First-principles data

Formula	System	Functional	Remark	Result
(112̄8)[11̄00] symmetric tilt grain boundary of hcp Zr	-	PBEsol + Landauer transport	the same calculation in r2SCAN missed its lab check; may include another fault beside the boundary; may depend on the cell's size	ASR (area-specific resistance) 2.99 fΩ m²; electron reflection coefficient R (mean) 65.4 %; specific Landauer conductance (per unit area) 0.2186 ×10¹⁵ S/m²
fcc Cu(111) / L12 Ni3Si(111) junction	bottom layer first, 4 lower to 1 upper surface cells, strain at most 1.6%, close-packed rows parallel	LAK + Landauer transport	the same calculation in r2SCAN missed its lab check on sharp joins of pure metals; an idealized interface	ASR (area-specific resistance) 6.62 fΩ m²; mean reflection coefficient for electrons arriving from the bottom Cu layer 89.5 %; mean R for electrons entering the interface from the upper Ni₃Si 66.3 %; specific Landauer conductance (per unit area) 0.1176 ×10¹⁵ S/m²